Calculated properties

[GGA-PBEsol] Mg₂CdHgSe₄ [I4̄2m], As substituting for Se, 1 out of 16: substitution energy E_sub = 2.22 eV
[r²SCAN+D3(BJ)] Ta₂W₂S₇Te [P1], vanadium substituting for Ta (4-fold site), 1 out of 4: substitution energy E_sub = 0.37 eV
[GGA-PBEsol] T1-Mo₅Si₃, Ge substituting for Si (next to 8 Mo and 2 Si), 1 out of 18: substitution energy E_sub = 0.94 eV
[r²SCAN] Fe₃Co₃Ni [P1], Cu substituting for Co (next to 4 Co, 6 Fe and 4 Ni), 1 out of 12 (remark: doubtful: it includes the strain energy of another functional's geometry): substitution energy E_sub = 0.54 eV
[r²SCAN] Y3ZrAs4 [Cmmm], Bi substituting for As (next to 4 Y and 2 Zr), 1 in 16: substitution energy E_sub = 1.92 eV
[GGA-PBEsol] Ta₂VO₆ [P4₂/mnm], Si substituting for O (site 1 of 2), 1 out of 24 (remark: not the ground state): substitution energy E_sub = 7.81 eV
[HSE] Sc₂InAlN₄ [Cmmm], Hf substituting for Sc, 1 out of 8 (remark: doubtful: it includes the strain energy of another functional's geometry): substitution energy E_sub = 0.65 eV
[GGA-PBEsol] Cu₂ZnGeTe₄ [I4̄2m], Pd substituting for Cu, 1 out of 10: substitution energy E_sub = 0.17 eV
[optPBE-vdW] TiW₆ [R3̄m], Hf substituting for Ti, 1 out of 4 (remark: doubtful: it includes the strain energy of another functional's geometry): substitution energy E_sub = 0.53 eV
[r²SCAN+rVV10] rhombohedral perovskite KNbO₃, Ga substituting for Nb, 1 out of 9: substitution energy E_sub = 7.71 eV
[BLYP+D3] In₃Al₅PAs₇ [Cm], Si substituting for Al (site 2 of 5), 1 out of 15 (remark: doubtful: it includes the strain energy of another functional's geometry): substitution energy E_sub = 2.10 eV
[MACE-MPA-0 (machine-learned potential)] tetragonal Pt₃Al [P4/mbm], Au substituting for Pt (site 2 of 3), 1 out of 24: substitution energy E_sub = 0.58 eV
[HSE] Na₂PtTe₂ [Cmc2₁], P substituting for Te (5-fold site), 1 out of 12 (remark: doubtful: it includes the strain energy of another functional's geometry): substitution energy E_sub = 1.30 eV
[r²SCAN+rVV10] Ba₂Au₇Bi [P4̄m2], Cd substituting for Bi, 1 out of 4: substitution energy E_sub = -0.15 eV
[GGA-PBEsol] Cu₂ZnSnS₄ [P4̄2c], In substituting for Sn, 1 out of 4: substitution energy E_sub = -0.27 eV
[GGA-PBEsol] La₅Au [P4/mmm], Zr substituting for La (next to 12 La), 1 out of 20: substitution energy E_sub = 0.57 eV
[SevenNet-0 (machine-learned potential)] Ti₃AlN₂ MAX phase, Bi substituting for Ti (6-fold site), 1 out of 24: substitution energy E_sub = 7.70 eV
[r²SCAN+D3(BJ)-ATM] defect chalcopyrite HgAl₂S₄, Ge substituting for Al (site 2 of 2), 1 out of 16: substitution energy E_sub = 3.44 eV
[GGA-PBEsol] diamond (C), substitutional Sb atom, 1 out of 32: substitution energy E_sub = 14.04 eV
[SOGGA] Au₂Cu₁₃ [P1̄], Hg substituting for Au, 1 out of 4 (remark: doubtful: it includes the strain energy of another functional's geometry): substitution energy E_sub = 0.51 eV
[r²SCAN+rVV10] TaMo₂CrN₂ [P4mm], S substituting for N (next to 4 Cr, 1 Mo and 1 Ta), 1 out of 8: substitution energy E_sub = 1.39 eV
[GGA-PBEsol] CuB4O7 [Cmcm], Si substituting for B (site 2 of 2), 1 in 16: substitution energy E_sub = -0.43 eV
[r²SCAN] IrIn₆ [P4/mmm], Cd substituting for In (site 1 of 3), 1 out of 24: substitution energy E_sub = 0.03 eV
[rVV10] 1T-ZrTe₂ [P3̄m1], Ca substituting for Zr, 1 out of 9: substitution energy E_sub = 0.15 eV